Simulation summary

- hexagonal gallium nitride, complex of beryllium substituting for gallium and an interstitial beryllium atom (Be_Ga–Be_i), charge +1, Cs symmetry, local vibrational mode: the 7th highest of 10, in a phonon gap: r2SCAN mode kinetic energy fraction on the defect Be with the longer nearest-neighbor Be–N distance 0.24, fractional contribution to the mode's kinetic energy from the larger contributor of 2 nitrogen atoms 1.77 Å from the defect's beryllium 0.22, fraction of the mode's kinetic energy on an N atom 1.77 Å from the defect's Be (smaller fraction of 2 such atoms) 0.21, proportion of the vibrational mode's kinetic energy carried by the defect Be with the smaller separation from its closest N 0.09, squared amplitude of the normalised mass-weighted eigenvector on one N atom at a distance of 1.68 Å from the defect Be 0.03, mode KE fraction on one Ga at 2.41 Å from defect Be (higher of 2 values) 0.03
- 4H-silicon carbide, complex of magnesium substituting for silicon and a carbon vacancy (Mg_Si–V_C), 4H polytype, charge 0, Cs symmetry, local vibrational mode: the highest of 3, mostly of atoms other than the defect's Mg, in a phonon gap: r2SCAN fractional contribution to the mode kinetic energy from a C neighbour 2.10 Å away from the Mg of the defect 0.46, kinetic energy distribution (KED) fraction for the Mg atom in the defect 0.04, normalised kinetic energy distribution (KED) weight of the C atom contributing more to the mode out of 2 nearby 0.04, fractional contribution to the mode kinetic energy from a C neighbour 2.08 Å away from the Mg of the defect 0.03, modal KE fraction (nearby C, lower value of 2) 0.03